F6PdSr (space group Fm-3m) / LDA / lowest optical phonon frequency at Γ (imaginary shown as negative): -44.87 cm⁻¹ / average high-frequency dielectric constant: 2.318 / n∞ (orientational average): 1.523 / optical birefringence (extraordinary minus ordinary): 0.000
AlBr2I (space group Cmcm) / r2SCAN / lowest optical phonon frequency at Γ (imaginary shown as negative): -70.70 cm⁻¹
LiCuAl2Se4 (space group I-4) / LC-ωPBE / lowest optical phonon frequency at Γ (imaginary shown as negative): 73.00 cm⁻¹
Be2SSe (space group I-42d), -0.8% [100] uniaxial strain / r2SCAN / lowest optical phonon frequency at Γ (imaginary shown as negative): 165.7 cm⁻¹ / direction-averaged lattice contribution to the thermal conductivity at 300 K: 56.74 W/m-K / κ_lat ⊥ c at 300 K: 54.98 W/m-K / lattice thermal conductivity κL along c at 300 K: 60.26 W/m-K / isotopically pure lattice thermal conductivity κ_pure at 300 K, averaged over x, y and z: 68.57 W/m-K